Calculated properties

Compound  Symmetry  Case  Theory  Result
EuLuSi4N7  P63mc  -  r²SCAN  field gradient Vzz (Eu) 0.20 ×10²¹ V/m²; field gradient's asymmetry (Eu) 0.00; quadrupole coupling size (Eu) 4.44 MHz; highest NQR line (Eu) 1.33 MHz; field gradient Vzz (Lu) -2.45 ×10²¹ V/m²; field gradient's asymmetry (Lu) 0.00
VCrIrAl  F-43m  -  r²SCAN  reflectance (450 nm) 52 %; reflectance (550 nm) 56 %; reflectance (633 nm) 50 %; reflectance (650 nm) 50 %
NaIn2PuI6  R3  -  HSE  calculated band gap 2.19 eV
HoFe6Sn6  Immm  119Sn Mössbauer parameters  r²SCAN  mean isomer shift against CaSnO3 or SnO2 1.77 mm/s
CsAuTiSe3  C2/m  -  r2SCAN+rVV10  quadrupole coupling size (Ti) 14.9 MHz; highest NQR line (Ti) 3.18 MHz
HgCo2S4  Fd-3m  -  r²SCAN  field gradient Vzz (Hg) 0.00 ×10²¹ V/m²; field gradient Vzz (Co) -1.03 ×10²¹ V/m²; field gradient's asymmetry (Co) 0.00; quadrupole coupling size (Co) 10.4 MHz; highest NQR line (Co) 2.23 MHz; field gradient Vzz (S) 3.01 ×10²¹ V/m²
SrZn2O3  Immm  -  r²SCAN  field gradient Vzz (Sr) 1.57 ×10²¹ V/m²; field gradient's asymmetry (Sr) 0.03; quadrupole coupling size (Sr) 11.6 MHz; highest NQR line (Sr) 1.94 MHz; field gradient Vzz (Zn) -2.77 ×10²¹ V/m²; field gradient's asymmetry (Zn) 0.65
YMg4Ni2  P42/mnm  -  r²SCAN  mean Bader basin volume (Y) 18.8 Å³; mean Bader basin volume (Mg) 7.8 Å³; mean Bader basin volume (Ni) 41.9 Å³
Ca2PbMgTe4  P2/m  -  r2SCAN shifted to the HSE06 gap+SOC  refractive index at long wavelengths 2.93; electronic permittivity 8.56; refractive index at 589 nm 3.52; birefringence at long wavelengths 0.069; birefringence at 589 nm 0.356; onset of direct absorption at 1 per μm 2.14 eV
CaYbZn4  Imm2  -  r²SCAN  absorption of a small sphere in water (400 to 700 nm) 21 μm²/μm³; absorption of a small sphere in water (700 to 1350 nm) 4.5 μm²/μm³
CsUBS4  P21/m  -  r²SCAN  electrons per atom (filled shells, S 3p) 4.5; band centre from the valence band top (filled shells, S 3p) -2.81 eV
La4GaSe2S  P2/m  -  r2SCAN+rVV10  interband ε2 (0.5 eV) 22; interband ε2 (0.75 eV) 23; interband ε2 (1 eV) 21; interband ε2 (1.25 eV) 16; interband ε2 (1.5 eV) 11; interband ε2 (2 eV) 6.0
BaLaGa  P4/nmm  -  r2SCAN+rVV10  electrons per atom (filled shells, Ba 5p) 5.9; band centre from the Fermi level (filled shells, Ba 5p) -14.32 eV; electrons per atom (filled shells, La 5d) 2.3; band centre from the Fermi level (filled shells, La 5d) -1.53 eV; electrons per atom (filled shells, La 4f) 0.1; band centre from the Fermi level (filled shells, La 4f) -0.78 eV
Sc3Hf4TaN8  R-3m  -  r²SCAN  states at the Fermi level per eV per atom of its element (Sc 3d) 0.33; states at the Fermi level per eV per atom of its element (Hf 5d) 0.37; states at the Fermi level per eV per atom of its element (Ta 5d) 0.80; states at the Fermi level per eV per atom of its element (N 2p) 0.086
Mg2NiGa2  C2/m  -  r²SCAN  mean Bader charge (Mg) 1.56 e; mean Bader charge (Ni) -1.12 e; mean Bader charge (Ga) -1.00 e
La2PdGa7  P4mm  -  r²SCAN  elastic constant (C11) 115 GPa; elastic constant (C12) 63.2 GPa; elastic constant (C13) 62.8 GPa; elastic constant (C33) 132 GPa; elastic constant (C44) 44.4 GPa; elastic constant (C66) 41.3 GPa
Zr6IrIn  R-3  193Ir Mössbauer spectrum  r²SCAN  isomer shift against Ir metal (Ir) 1.85 mm/s
Ta3WMo4  P4/mmm  -  r²SCAN  states at the Fermi level 0.50 per eV per atom
Gd5As2O10Br  C2/m  -  HSE  calculated least direct gap 4.30 eV
K3La(PO4)2  P21/m  -  r²SCAN  field gradient Vzz (La) -11.7 ×10²¹ V/m²; field gradient's asymmetry (La) 0.61; quadrupole coupling size (La) 58.2 MHz; highest NQR line (La) 12.0 MHz
CrHf2S4  C2/m  -  r²SCAN  plasma frequency 2.62 eV; rms Fermi velocity 4.09 ×10⁵ m/s; resistivity times mean free path 31.8 ×10⁻¹⁶ Ω m²; lowest plasma frequency 1.51 eV; highest plasma frequency 3.12 eV; resistivity times mean free path along best axis 24.6 ×10⁻¹⁶ Ω m²
C2H5N2Cl  Cmc21  -  r2SCAN+rVV10  nearest neighbours (H–N) 1.04 Å; nearest neighbours (C–H) 1.09 Å; nearest neighbours (C–N) 1.15 Å; nearest neighbours (H–Cl) 2.11 Å
δ-Ni2Al3  P-3m1  -  r²SCAN  interband ε2 (0.5 eV) 23; interband ε2 (0.75 eV) 17; interband ε2 (1 eV) 9.4; interband ε2 (1.25 eV) 15; interband ε2 (1.5 eV) 15; interband ε2 (2 eV) 14
Rb2Si4O9  P63/m  -  r²SCAN  bulk over shear modulus 1.42; longitudinal sound speed 7.21 km/s; transverse sound speed 4.35 km/s; mean sound speed 4.81 km/s; Debye temperature 616 K; minimum lattice thermal conductivity 1.6 W/(m K)